First-principles data

At the DFT-r2SCAN level, an O atom (neighbours Ga at 1.85 Å (which has 4 O), Zn at 1.98 Å (4 O), Zn at 2.00 Å (4 O), Zn at 2.29 Å (4 O); 2.15 Å from the defect) at an O vacancy (charge +2; the missing O was bonded to 1 Ga and 2 Zn; nearest metals Zn at 1.9 Å, Zn at 2.0 Å, Ga at 2.2 Å, Zn at 3.3 Å and Ga at 3.5 Å) in low-density a-InGaZnO$_{4}$ model with ρ = 5.24 g·cm⁻³ (remark: not checked against measurements; a learned potential made the glass; without the cell's charged background, about 0.2 eV higher per unit of positive charge; with the core hole its sign may differ) shows an initial-state ΔBE(O 1s) vs. the O mean in the defect-free film of 0.81 eV and an initial-state O 1s core-level binding energy shift relative to the same atom in the defect-free structure of 1.17 eV.
According to ωB97M-V/SMD//B3LYP-D4 with no outer waters, [Cu(HO$_{2}$)(H$_{2}$O)$_{4}$]+ in aqueous media (square pyramidal, doublet, ligand bound by 1 O, protonated at O; ligand, in any protonation state: peroxide) has a Cu–O(ligand) WBI of 0.38, a smallest Cu–O(water) Wiberg bond index (WBI) of 0.08 and a Cu–H₂O Wiberg bond order (highest value) of 0.16.
At the PBEsol ΔSCF on r2SCAN+rVV10 geometries level, a surface Si atom (bonded to 3 Si, and to O of the adsorbate; level with the adsorbate-free surface's top heavy atom) beside reacted HCOOH (turned into CH3O2 (with H from the slab, on Si)) on H/Si(100)-(2×1) (1 ML, one H per dimer atom) (surface coverage 0.85 nm⁻²) (remark: other products may be lower) shows a Si 2p3/2 binding energy (referenced to the vacuum level of the adsorbate-free surface, calibrated to one measured line) of 104.78 eV and a Si 2p3/2 chemical shift referenced to the substrate's own Si 2p3/2 line of 0.79 eV.
At the harmonic transition-state theory on RPBE//rev-vdW-DF2 level, the loss of one H atom from adsorbed CH$_{3}$CCCCH$_{3}$ to the Mo(110) surface, leaving CH$_{3}$CCCCH$_{2}$* and H* shows a log10 of the forward rate coefficient in s⁻¹ at 200 °C of 6.9, a log10 of the forward rate coefficient in s⁻¹ at 300 °C of 8.0, a log10 of the forward rate coefficient in s⁻¹ at 400 °C of 8.7 and a log10 of the reverse reaction rate per site in s⁻¹ at unit coverages and 300 °C of 6.9.